First-principles data

r²SCAN gives Ba2TiSi2O8 in P4bm (+4.5% biaxial strain in the (001) plane, other dimensions held) (remark: doubtful) an average electron effective mass of 3.40 mₑ.

revPBE gives BaSrTi2O6 in P4/mmm, tetragonal an average electron effective mass of 0.61 mₑ.

LDA predicts that GaAlN2 in Pmn21 has an average electron effective mass of 0.25 mₑ.

PBEsol predicts that MgPbSSe in R3m, rhombohedral has an average electron effective mass of 0.27 mₑ.

PBEsol gives InAl2As3 in Cm an average electron effective mass of 0.08 mₑ.

RPBE gives wurtzite BP in P63mc (+0.5% biaxial strain in the (0001) plane) an average electron effective mass of 0.35 mₑ. As measured, unstrained BP (zincblende, F-43m) has an electron mass of 0.67 m_e (300 K).

PBEsol predicts that MgZnO2 in P3m1, trigonal ((0001) biaxial strain, ε = +1.5%) has an average electron effective mass of 0.25 mₑ.

PBEsol gives KBiTi2O6 in P4/mmm, tetragonal (at p = 5 GPa) (remark: doubtful) an average electron effective mass of 0.67 mₑ.

PBEsol gives Mg3ZnO4 in Pm-3m, cubic (under +1.5% shear between [001] and [110]) an average electron effective mass of 0.27 mₑ.

r²SCAN predicts that hexagonal YAlO3 in P63/mmc has an average electron effective mass of 0.41 mₑ.

r²SCAN predicts that a free-standing 2D crystal of NbReS4 (under an in-plane biaxial strain of +4.8%) has an average electron effective mass of 1.47 mₑ.

r2SCAN+rVV10 gives ScGe2SbTe5 in P3m1, trigonal (remark: doubtful) an average electron effective mass of 0.31 mₑ.

PBEsol gives BaCa2Ti3O9 in Cmmm, orthorhombic (in the unit cell of BaSr2Ti3O9) an average electron effective mass of 0.55 mₑ.

optB88-vdW predicts that Al5Sb3As2 in I-4m2, tetragonal has an average electron effective mass of 0.15 mₑ.

LDA gives Sc2InGaO6 in R3, rhombohedral (under +4.5% shear between [0001] and [11-20]) an average electron effective mass of 0.48 mₑ.

WC predicts that YSc2InN4 in I-4m2 has an average electron effective mass of 0.28 mₑ.